Calculated properties

| Formula | Symmetry | Case | Theory | Formation energy [eV per atom] |
|---|---|---|---|---|
| FeThTe₃ (iron thorium telluride) | Cmcm | - | r2SCAN | -0.85 |
| La₂SrON₂ | Immm | - | HSE06 | -1.81 |
| FeGaN2 | I-42d | - | r2SCAN | -0.34 |
| rhombohedral perovskite cesium germanium iodide | - | - | rev-vdW-DF2 | -0.86 |
| KNi4Te4 | I4/mmm | - | r2SCAN+rVV10 | -0.32 |
| RbAg₄As₂ (rubidium silver arsenide) | P6₃/mmc | - | r2SCAN+rVV10 | -0.13 |
| RbVF₆ (rubidium vanadium fluoride) | R-3 | NSP calculation | r2SCAN | -3.08 |
| La₃Pt₄Ge₄ (lanthanum platinum germanide) | Immm | - | r2SCAN | -1.09 |
| LiYOTe | P4/nmm | - | r2SCANh | -2.48 |
| LiV2HO2 | P-3m1 | - | r2SCAN | -1.83 |
| BaGdMoO₄ (barium gadolinium molybdenum oxide) | Cmcm | - | r2SCAN | -2.86 |
| MgZnS2 | Pmc21 | - | r2SCAN | -1.31 |